Calculated properties

At the DFT-r2SCAN level, the (001) surface of Sc5Ge4 (Pnma) (ending in half a plane of Sc over 2 Ge) shows a surface energy of 1.4 J/m2.
At the DFT-r2SCAN level, orthorhombic O4SrTm2(001) (Pnma) (outermost layer O, subsurface O and Sr) shows a surface energy of 1.1 J/m2.
According to DFT-r2SCAN, hexagonal Be2Re(10-10) (P63/mmc) (outermost layer half a plane of Be, subsurface 2 Be and Re2Be) has a surface energy of 3.1 J/m2.
At the r²SCAN+rVV10 level, monoclinic C6H8ClCuN2(100) (C2/c) (outermost layer 2 H, subsurface H) shows a surface energy of 0.1 J/m2.
At the r²SCAN+U+rVV10 level, a (001) slab of monoclinic K2CoCl4 (potassium tetrachlorocobaltate) (P21/c) (outermost layer K, subsurface Cl) shows a surface energy of 0.3 J/m2.
At the DFT-r2SCAN level, the (010) surface of CaV2O6·4H2O (P-1) (ending in H over O (out of OH), H (out of OH), H and O) shows a surface energy of 0.3 J/m2.
According to DFT-r2SCAN, orthorhombic CuS3Ta(102) (Pnma) (outermost layer Cu, subsurface S, S, S, Ta, Ta, S and Cu) has a surface energy of 0.3 J/m2.
According to DFT-r2SCAN, the (001) surface of Ca2Al2SiO7 (P21) (ending in O over CaSiO) has a surface energy of 1.8 J/m2.
According to DFT-r2SCAN, L12 Pd3Y(110) (outermost layer half a plane of Pd, subsurface YPd) has a surface energy of 1.6 J/m2.
According to DFT-r2SCAN, Heusler Co2FeGa(100) (outermost layer half a plane of FeGa, subsurface 2 Co) has a surface energy of 2.8 J/m2.
At the DFT-r2SCAN level, 2H delafossite silver aluminate(10-10) (outermost layer AgO2, subsurface 2 Al) shows a surface energy of 1.0 J/m2.
At the DFT-r2SCAN level, the (11-1) surface of Zn3Ta2O8 (C2/c) (ending in 2 O over Zn and ZnTaO) shows a surface energy of 1.0 J/m2.
According to r²SCAN+U, the (011) surface of monoclinic WO2 (P21/c) (ending in O over O and W4O4) has a surface energy of 1.6 J/m2.
According to r²SCAN+rVV10, rhombohedral BiInS2(01-12) (R-3m) (outermost layer S, subsurface BiIn) has a surface energy of 0.4 J/m2.
According to DFT-r2SCAN, orthorhombic STeU(001) (Pnma) (outermost layer Te, subsurface U) has a surface energy of 0.6 J/m2.
According to DFT-r2SCAN, orthorhombic O4Rh2Sr(011) (Pmmn) (outermost layer half a plane of Rh, subsurface 2 O and Sr) has a surface energy of 1.5 J/m2.
According to DFT-r2SCAN, tetragonal Ru4Sn6Y(001) (I-42m) (outermost layer 2 Sn, subsurface 2 Ru) has a surface energy of 1.5 J/m2.
At the DFT-r2SCAN level, the (210) surface of Ta2Si (Pnma) (ending in Si over Ta) shows a surface energy of 2.4 J/m2.
At the DFT-r2SCAN level, orthorhombic BaIrO2(001) (Cmcm) (outermost layer half a plane of Ir, subsurface BaO2) shows a surface energy of 1.2 J/m2.
According to DFT-r2SCAN, monoclinic CN6Si4Y2(010) (P21/c) (outermost layer Si, subsurface 2 N) has a surface energy of 1.8 J/m2.
At the r²SCAN+rVV10 level, tetragonal AlAuSe2(211) (P42/m) (outermost layer Al, subsurface Se) shows a surface energy of 0.4 J/m2.
According to DFT-r2SCAN, monoclinic PtS8Ti4(31-2) (C2/m) (outermost layer half a plane of Pt, subsurface 2 S) has a surface energy of 0.4 J/m2.
At the r²SCAN+rVV10 level, orthorhombic F2NP(100) (Cmc21) (outermost layer F, subsurface PN) shows a surface energy of 0.1 J/m2.
According to r²SCAN+U+rVV10, the (100) surface of (NH4)2VOF4 (Pna21) (ending in half a plane of H over NH2 (out of NH2V), O, 2 F (out of HF2), H (out of HF2), V (out of NH2V), H, H, half a plane of H and H) has a surface energy of 0.3 J/m2.
According to r²SCAN+rVV10, trigonal BaMg2Sb2(10-10) (P-3m1) (outermost layer half a plane of Ba, subsurface MgSb) has a surface energy of 0.8 J/m2.
At the DFT-r2SCAN level, tetragonal Hf2Pt3(110) (I4/mmm) (outermost layer Hf2Pt3, subsurface Hf2Pt3) shows a surface energy of 1.6 J/m2.
According to r²SCAN+rVV10, a (001) slab of monoclinic Rb2ZnBr4 (rubidium tetrabromozincate) (P21/c) (outermost layer Br, subsurface Rb) has a surface energy of 0.2 J/m2.
At the DFT-r2SCAN level, the (10-10) surface of Zr5Pb3S (P63/mcm) (ending in Pb over Zr) shows a surface energy of 1.4 J/m2.
According to DFT-r2SCAN, tetragonal Co2InZr2(110) (P4/mbm) (outermost layer half a plane of In, subsurface Zr) has a surface energy of 1.9 J/m2.
At the DFT-r2SCAN level, monoclinic CuO11V4(010) (Cm) (outermost layer CuO11V4, subsurface CuO11V4) shows a surface energy of 0.6 J/m2.
According to r²SCAN+U+rVV10, monoclinic C4H6Mn2O6(010) (P21/c) (outermost layer O (out of H2O), subsurface 2 H (out of H2O), O, C, Mn, C, HO, HO, C, Mn, C, O, H2O, H2O and O) has a surface energy of 0.5 J/m2.
At the DFT-r2SCAN level, cubic AlPd(110) (P213) (outermost layer Al, subsurface AlPd) shows a surface energy of 1.8 J/m2.